Within DFT-PBEsol, Na3SbS4 (No. 217) (-2% uniaxial strain parallel to [111]) (remark: without LO-TO splitting) is found to have a highest optical phonon frequency at Γ of 376 cm-1. Mg2Hg4Se3Te3 (No. 156) was studied in MACE-MPA-0+D3(BJ) (machine-learned potential), where its C44 equals 10.85 GPa.